- Hf3SnO8 (hafnium tin oxide) in Pmm2: HSE06@PBE calculated E_gap 4.5 eV
- PbTi2SnO6 (lead titanium tin oxide) in P4/mmm, pressure: 1.5 GPa: DFT (PBE) (remark: doubtful) conduction-band effective mass 0.67 m_e
- spinel V3O4, biaxially strained by -1.2% in the (001) plane: AM05 magnetic moment 0.9 μB per atom
- BSb in P63/mmc, pressure: 3 GPa: hybrid DFT (HSE06) calculated E_gap 0.0 eV
- GaInNSb in R3m: DFT (LDA) (remark: doubtful: it includes the strain energy of another functional's geometry) formation enthalpy -0.2 eV/atom
- intermetallic Ga3Li in Pm-3m: WC (remark: doubtful) near-Fermi-level density of states (DOS, window half-width ≈ 0.2 eV) 0.398 states/eV per atom, ⟨v_F⟩ 10.85 10⁵ m/s
- Mn3Co3Sn2 in P4mm: DFT (PBEsol) (remark: not the ground state) calculated E_gap 0.0 eV
- HfGeO4 in I41/a: PET-MAD-S 1.6 (machine-learned potential) bulk modulus K 237 GPa [experiment: bulk modulus 242 GPa]